Calculated properties

Q: What does MACE-MPA-0 (machine-learned potential) give for a neutral P-on-B antisite defect (next to 2 N) in orthorhombic B<sub>3</sub>NP<sub>2</sub> in #44 (30-site supercell, all Δμ = 0 relative to the elemental phases)?
A: The formation energy is 1.20 eV.

Q: What does DFT (PBE) give for a neutral S-on-Se antisite defect in trigonal MgCdSSe in #156 (36-site supercell, all Δμ = 0 relative to the elemental phases)?
A: The formation energy is -0.19 eV.

Task: estimate the MACE-MPA-0 (machine-learned potential) result for a neutral Ga vacancy defect (site 4 of 4) in monoclinic Ga<sub>2</sub>AlN<sub>3</sub> in #8 (24-site supercell, all Δμ = 0 relative to the elemental phases).
Answer: formation energy 6.95 eV

Task: estimate the DFT (PBEsol) result for a neutral O vacancy (next to 1 Be) in BeZnO2 in P3m1 (36-atom cell, from the pure elements) (remark: doubtful: it includes the strain energy of another functional's geometry).
Answer: formation energy 3.56 eV

Task: estimate the optB86b-vdW result for a neutral Se-on-S antisite defect (site 3 of 3) in monoclinic Pb<sub>6</sub>S<sub>5</sub>Se in #10 (24-site supercell, all Δμ = 0 relative to the elemental phases) (remark: doubtful: it includes the strain energy of another functional's geometry).
Answer: formation energy 0.20 eV

Q: What does DFT (PBE) give for a neutral H interstitial in hexagonal ordered Ta<sub>0.5</sub>Nb<sub>0.5</sub>N in #187 (36-site supercell, all Δμ = 0 relative to the elemental phases) (remark: doubtful: it includes the strain energy of another functional's geometry)?
A: The formation energy is 1.20 eV.

Task: estimate the PBE+D2 result for a neutral Se vacancy defect (site 2 of 3) in trigonal ordered ZnS<sub>0.5</sub>Se<sub>0.5</sub> in #156 (36-site supercell, all Δμ = 0 relative to the elemental phases) (remark: doubtful: it includes the strain energy of another functional's geometry).
Answer: formation energy 3.54 eV

Task: estimate the optB88-vdW result for a neutral Ru vacancy defect (site 1 of 3) in orthorhombic Ru<sub>3</sub>Ir<sub>5</sub> in #38 (Ir-rich limit, 32-atom supercell) (remark: doubtful: it includes the strain energy of another functional's geometry).
Answer: formation energy 1.31 eV

Q: What does DFT (PBE) give for a neutral Li interstitial in ZrTi3O8 in P1 (24-atom cell, from the pure elements)?
A: The formation energy is -0.27 eV.

Task: estimate the r2SCAN meta-GGA result for a neutral N interstitial in Nb<sub>2</sub>InC MAX phase (32-site supercell, all Δμ = 0 relative to the elemental phases) (remark: doubtful: it includes the strain energy of another functional's geometry).
Answer: formation energy 1.01 eV

Q: What does BLYP give for a neutral Hf-on-In antisite defect in Hf<sub>2</sub>InC MAX phase (32-site supercell, all Δμ = 0 relative to the elemental phases) (remark: doubtful: it includes the strain energy of another functional's geometry)?
A: The formation energy is 1.31 eV.

Task: estimate the DFT (PBEsol) result for a neutral Cu interstitial in 4H-Ge in #194 (32-site supercell, all Δμ = 0 relative to the elemental phases).
Answer: formation energy 1.52 eV

Task: estimate the MACE-MPA-0 (machine-learned potential) result for a neutral H interstitial in SrZn2Sb2 in P-3m1 (30-atom cell, from the pure elements).
Answer: formation energy 0.84 eV

Task: estimate the r2SCAN+D3(BJ) result for a neutral Ga-on-In antisite defect in trigonal ordered In<sub>0.5</sub>Ga<sub>0.5</sub>P in #156 (36-site supercell, all Δμ = 0 relative to the elemental phases) (remark: doubtful: it includes the strain energy of another functional's geometry).
Answer: formation energy -0.34 eV

Q: What does PET-OMat-S (machine-learned potential) give for a neutral B interstitial in hcp Hf in #194 (36-site supercell, all Δμ = 0 relative to the elemental phases)?
A: The formation energy is -0.31 eV.

Q: What does RPBE give for a neutral O vacancy defect (site 2 of 8) in monoclinic ordered Mg<sub>0.125</sub>Zn<sub>0.875</sub>O in #6 (32-site supercell, all Δμ = 0 relative to the elemental phases) (remark: doubtful: it includes the strain energy of another functional's geometry)?
A: The formation energy is 3.74 eV.